SevenNet-0 (machine-learned potential) run on CuGaTi₂O₆ in No. 146, mercury-for-gallium substitution, 1 in 4 finished: substitution energy = 3.18 eV
PBE run on SnSi₂ in No. 164, arsenic-for-silicon substitution (next to 1 Si and 3 Sn), 1 in 16 (remark: doubtful) finished: substitution energy = 0.00 eV
MACE-MPA-0 (machine-learned potential) run on TiMoS4 in R3m, As substituting for S (site 2 of 4), 1 in 16 (remark: doubtful: it includes the strain energy of another functional's geometry) finished: substitution energy = 1.50 eV
PBEsol run on epsilon-cobalt monosilicide, aluminum-for-silicon substitution, 1 in 16 finished: substitution energy = 0.33 eV
SevenNet-0+D3(BJ) (machine-learned potential) run on MgSiO₃ (magnesium metasilicate) in No. 12, fluorine-for-oxygen substitution (site 2 of 3), 1 in 18 finished: substitution energy = 1.84 eV
MACE-MPA-0 (machine-learned potential) run on GeSi₄ in No. 8, antimony-for-silicon substitution (site 1 of 8), 1 in 24 finished: substitution energy = 0.63 eV
PBE run on LaGd₃O₆ in No. 6, nitrogen-for-oxygen substitution (site 1 of 6), 1 in 18 finished: substitution energy = 5.26 eV
PET-OMat-S (machine-learned potential) run on CSi₃ in No. 115, phosphorus-for-silicon substitution (next to 2 C), 1 in 24 finished: substitution energy = 0.63 eV
PBEsol run on Ti₂InN MAX phase, lead-for-indium substitution, 1 in 8 finished: substitution energy = 0.65 eV
BLYP run on KCoO2 in Cmme, Pb substituting for Co, 1 in 8 (remark: doubtful: it includes the strain energy of another functional's geometry) finished: substitution energy = 1.22 eV
PBE run on MnZnS₂ in No. 8, magnesium-for-zinc substitution, 1 in 8 finished: substitution energy = -1.20 eV
PBE run on L10 NiCu in P4/mmm, Mo substituting for Cu, 1 in 16 finished: substitution energy = -0.69 eV
PBE run on chalcopyrite silver indium selenide, cadmium-for-indium substitution, 1 in 8 finished: substitution energy = 0.66 eV
rev-vdW-DF2 run on Ge3Si in P3m1, In substituting for Ge (site 5 of 6), 1 in 24 (remark: doubtful: it includes the strain energy of another functional's geometry) finished: substitution energy = 0.81 eV
PBE+D3(BJ) run on TaMoS₂Se₂ in No. 187, phosphorus-for-sulfur substitution, under -3% of biaxial strain in the (0001) plane (on the ordered crystal's own axes), 1 in 8 finished: substitution energy = 1.58 eV
PW91 run on CuFe2O4 in I41/amd, Au substituting for Cu, 1 in 4 (remark: doubtful: it includes the strain energy of another functional's geometry) finished: substitution energy = 2.71 eV